Computed values

Compound, Case, Method, Remark, Result
pristine RuAl(110), "surface Ru atom (bonded to H, 6 Al and 4 Ru, and to C of the adsorbate; 0.1 Å above the adsorbate-free surface's top heavy atom) beside reacted SiMe3F (split into C2H6FSi (on Ru) and CH3 (on Ru)), 1.00 nm⁻² coverage", r²SCAN ΔSCF on r²SCAN+rVV10 geometries, "its lab check passed, but had no case like this; its calibration, in a metal, may not carry over; other products may be lower", "core-level Ru 3d5/2 binding energy (from the Fermi level, calibrated to one measured line) 278.85 eV"
"Ru(0001), with a full layer of H in fcc hollows", "surface Ru atom (bonded to 3 H and 9 Ru, and to O of the adsorbate; 0.1 Å above the adsorbate-free surface's top heavy atom; one of 2 alike) beside intact adsorbed RuO4, coverage 0.99 per nm²", PBEsol ΔSCF on r²SCAN+rVV10 geometries, "its lab check passed, but had no case like this; at best metastable, as a reacted form is lower", "core-level Ru 3d5/2 binding energy (from the Fermi level, calibrated to one measured line) 279.97 eV; core-level Ru 3d5/2 binding-energy shift (relative to the substrate's own line) -0.03 eV"